Calculated properties

LiOs$_{2}$CuO$_{6}$ (R32)
functional: DFT-PBE
electronic DOS in a window of about ±0.4 eV centered on the Fermi energy: 0.643 states/eV per atom

CoNiSi4 (C2/m)
functional: DFT-r2SCAN
electronic DOS in a window of about ±0.4 eV centered on the Fermi energy: 0.166 states/eV per atom

Si$_{3}$GeSn$_{2}$ (P3m1)
functional: vdW-DF-cx
remark: doubtful
electronic DOS in a window of about ±0.4 eV centered on the Fermi energy: 0.215 states/eV per atom

Hf$_{2}$MoSiC$_{4}$ (P3m1), Ta at the Hf position (Ta$_{Hf}$) (site 1 of 2), site fraction 1/8
functional: DFT-PBEsol
electronic DOS in a window of about ±0.4 eV centered on the Fermi energy: 0.533 states/eV per atom

NiTeSe (P3m1), neutral Se-site vacancy (V$_{Se}$), calculated in a cell of 27 atoms
functional: optB88-vdW
electronic DOS in a window of about ±0.4 eV centered on the Fermi energy: 0.517 states/eV per atom

NbMoSe$_{4}$ (P-6m2), neutral Mo-site vacancy (V$_{Mo}$), calculated in a cell of 24 atoms
functional: rev-vdW-DF2
electronic DOS in a window of about ±0.4 eV centered on the Fermi energy: 0.753 states/eV per atom

GeSi4C (P3m1), Sb substituting for Ge, 1 in 4
functional: DFT (LDA)
electronic DOS in a window of about ±0.4 eV centered on the Fermi energy: 0.129 states/eV per atom

famatinite Cu$_{3}$SbS$_{4}$ (I-42m), W at the Sb position (W$_{Sb}$), site fraction 1/4
functional: DFT-r2SCAN
electronic DOS in a window of about ±0.4 eV centered on the Fermi energy: 0.221 states/eV per atom

MgNi$_{2}$Ga (Fm-3m)
functional: DFT-r2SCAN
electronic DOS in a window of about ±0.4 eV centered on the Fermi energy: 0.566 states/eV per atom

Sr$_{2}$ZrRuO$_{6}$ (I4/m)
functional: DFT (LDA)
electronic DOS in a window of about ±0.4 eV centered on the Fermi energy: 0.342 states/eV per atom
spin polarization near E$_{F}$: -43.29 %
largest local spin magnetic moment μ$_{spin}$: 1.026 Bohr magnetons

TiW$_{2}$HfSi$_{4}$ (Pmm2), Ge at the Si position (Ge$_{Si}$) (next to 2 Hf, 6 Si, 1 Ti and 3 W), Ge doping level: 12.5%
functional: DFT-r2SCAN
remark: doubtful: the cells may differ in a second way, such as a distortion that only some of them made, so their differences needn't come from the stated change
electronic DOS in a window of about ±0.4 eV centered on the Fermi energy: 0.475 states/eV per atom

Ta5NbN3 (Cm)
functional: r²SCAN+D3(BJ)-ATM
electronic DOS in a window of about ±0.4 eV centered on the Fermi energy: 0.345 states/eV per atom

Ge$_{2}$Ti$_{2}$Te$_{5}$ (P-3m1)
functional: MS2
electronic DOS in a window of about ±0.4 eV centered on the Fermi energy: 0.612 states/eV per atom

Ta5Ge3 (I4/mcm), As substituting for Ge (10-fold site), 8.33% As
functional: DFT-PBE
electronic DOS in a window of about ±0.4 eV centered on the Fermi energy: 0.412 states/eV per atom

BaPbNb$_{2}$O$_{6}$ (P4/mmm)
functional: DFT-PBE
electronic DOS in a window of about ±0.4 eV centered on the Fermi energy: 0.301 states/eV per atom

HfZrTi$_{2}$Ge$_{4}$Si$_{4}$ (C222)
functional: revTPSS
electronic DOS in a window of about ±0.4 eV centered on the Fermi energy: 0.345 states/eV per atom
enthalpy of mixing ΔH$_{mix}$ from the F222 end members ZrTiGe$_{2}$Si$_{2}$ and HfTiGe$_{2}$Si$_{2}$: 0.047 meV/atom

Hf$_{4}$AlN$_{3}$ (P6$_{3}$/mmc)
functional: PW91
electronic DOS in a window of about ±0.4 eV centered on the Fermi energy: 0.223 states/eV per atom

Hf$_{4}$C$_{3}$N (Pm-3m), P at the C position (P$_{C}$), site fraction 1/12
functional: DFT-PBEsol
electronic DOS in a window of about ±0.4 eV centered on the Fermi energy: 0.200 states/eV per atom

Nb$_{6}$GaGe (Pm-3)
functional: DFT (LDA)
electronic DOS in a window of about ±0.4 eV centered on the Fermi energy: 1.137 states/eV per atom
enthalpy of mixing ΔH$_{mix}$ from the Pm-3n end members Nb$_{3}$Ge and Nb$_{3}$Ga: 0.167 meV/atom

Mo3ReS8 (Pmm2, #25), Cl substituting for S (ClS) (site 1 of 4), 1 in 16
functional: DFT-PBE
electronic DOS in a window of about ±0.4 eV centered on the Fermi energy: 0.161 states/eV per atom

IrPt$_{2}$NiSi$_{4}$ (Pm)
functional: PW91
electronic DOS in a window of about ±0.4 eV centered on the Fermi energy: 0.269 states/eV per atom

TaWS$_{3}$Se (P3m1), Sb at the S position (Sb$_{S}$) (site 3 of 6), Sb doping level: 16.7%
functional: LDA+SOC
electronic DOS in a window of about ±0.4 eV centered on the Fermi energy: 0.301 states/eV per atom

ZrNbN2 (P-6m2)
functional: DFT-r2SCAN
electronic DOS in a window of about ±0.4 eV centered on the Fermi energy: 0.383 states/eV per atom

TiMo2Si6 (C222)
functional: optB88-vdW
electronic DOS in a window of about ±0.4 eV centered on the Fermi energy: 0.353 states/eV per atom